Computed values

CaSnO₃ (calcium tin oxide) (I4/mcm, No. 140)
functional: DFT (r2SCAN)
ΔHf: -2.4 eV per atom

Mg₂Pd₃In intermetallic (P3̄m1, No. 164)
functional: DFT (r2SCAN)
ΔHf: -0.7 eV per atom

Sr3GaP3 (Pnma)
functional: r²SCAN+rVV10
ΔHf: -1.2 eV per atom

Pd5Au2 (C2/c)
functional: DFT (r2SCAN)
ΔHf: 0.0 eV per atom

C₁₁H₈O₃ (P1̄, No. 2)
functional: r²SCAN+rVV10
ΔHf: -0.2 eV per atom

Cs₃AlBi₂ intermetallic (Ibam, No. 72)
functional: r²SCAN+rVV10
ΔHf: -0.5 eV per atom

ordered CaIn₀.₅Al₀.₅ (Fm3̄m, No. 225)
functional: DFT (r2SCAN)
ΔHf: -0.4 eV per atom

KYVCl₆ (potassium yttrium vanadium chloride) (P3̄1c, No. 163)
functional: r²SCAN+U+rVV10
ΔHf: -2.2 eV per atom

Zr₆PdGe₂ (zirconium palladium germanide) (P6̄2m, No. 189)
functional: DFT (r2SCAN)
ΔHf: -0.6 eV per atom

Fe2ZrAl (Pmma)
functional: DFT (r2SCAN)
ΔHf: -0.2 eV per atom

BaNpTcO₆ (barium neptunium technetium oxide) (P312, No. 149)
functional: DFT (r2SCAN)
ΔHf: -2.7 eV per atom

L12 LaSn₃
functional: DFT (r2SCAN)
ΔHf: -0.6 eV per atom
observed: formation enthalpy = -253.6 kJ/mol, or -0.6571 eV/atom